Computed values

At the PBEsol level, WTeO6 (space group P4/mmm) shows a ΔHf of -1.49 eV/atom.
According to PET-MAD-S 1.6 (machine-learned potential), NbSi3C2Ge2 (space group P3m1) has a ΔHf of 0.30 eV/atom.
At the PET-MAD-S 1.6 (machine-learned potential) level, TiMo2TaS8 (space group Pmm2, no. 25) (remark: doubtful: it includes the strain energy of another functional's geometry) shows a ΔHf of -1.13 eV/atom.
According to MACE-MPA-0 (machine-learned potential), magnesium dioxide (space group Fm-3m, no. 225) has a ΔHf of -1.28 eV/atom. In the lab, MgO2 (Pa-3) shows a formation enthalpy of -622 kJ/mol (298 K).
At the AM05 level, W2NbC3 (space group Immm, no. 71) (remark: doubtful: it includes the strain energy of another functional's geometry) shows a ΔHf of -0.08 eV/atom.
According to PBEsol, cupric selenide (space group P63mc, no. 186) has a ΔHf of -0.09 eV/atom. In experiments on CuSe (P63/mmc), the formation enthalpy is -39.5 kJ/mol (298 K).
At the r2SCAN+rVV10 level, SnGe5Se2Te4 (space group Cm, no. 8) (remark: doubtful: it includes the strain energy of another functional's geometry) shows a ΔHf of -0.12 eV/atom.
According to PBE, Sm3NiHg10 (space group Pmmm) has a ΔHf of -0.17 eV/atom.
According to r2SCAN, VWO5 (space group Amm2, no. 38) (remark: doubtful: it includes the strain energy of another functional's geometry) has a ΔHf of -2.35 eV/atom.
According to PET-OMat-S (machine-learned potential), TaMo5N6 (space group Cm, no. 8) has a ΔHf of -0.54 eV/atom.
According to r2SCAN, La3BiO4Cl4 (space group I4mm) has a ΔHf of -3.03 eV/atom.
According to LDA, ordered MgSe0.25Te0.75 (space group Pm, no. 6) (remark: doubtful: it includes the strain energy of another functional's geometry) has a ΔHf of -0.92 eV/atom.
According to r2SCAN, ZrTiS3Se (space group P3m1, no. 156) (remark: doubtful: it includes the strain energy of another functional's geometry) has a ΔHf of -1.55 eV/atom.
According to MS2, a sheet of GeSSe has a ΔHf of -0.21 eV/atom.
At the r2SCAN level, LaYO2F2 (space group R3m, no. 160) (remark: doubtful: it includes the strain energy of another functional's geometry) shows a ΔHf of -4.16 eV/atom.
At the PBE level, Ca2HfZrO6 (space group P4/mmm, no. 123) shows a ΔHf of -3.21 eV/atom.
At the r2SCAN level, ordered Zr0.75Hf0.25S2 (space group R-3m, no. 166) (remark: doubtful: it includes the strain energy of another functional's geometry) shows a ΔHf of -1.49 eV/atom.
At the r2SCAN level, TiNbGeSi3 (space group C2) (remark: doubtful: it includes the strain energy of another functional's geometry) shows a ΔHf of -0.45 eV/atom.
At the r2SCAN level, NaLaSn2O6 (space group I-42m, no. 121) shows a ΔHf of -2.37 eV/atom.
According to r2SCAN, Ta2HfNbCo6Al2 (space group P3m1, no. 156) (remark: doubtful: it includes the strain energy of another functional's geometry) has a ΔHf of -0.26 eV/atom.
According to PBE, Mg2Cd4ZnSe7 (space group R3m) (remark: doubtful: it includes the strain energy of another functional's geometry) has a ΔHf of -0.79 eV/atom.
At the PBE level, hexagonal GdH3O3 shows a ΔHf of -1.92 eV/atom.
At the r2SCAN level, V3Al (space group Pm-3n) shows a ΔHf of -0.16 eV/atom.
At the rev-vdW-DF2 level, NbW2ReTe8 (space group Pmm2, no. 25) shows a ΔHf of -0.12 eV/atom.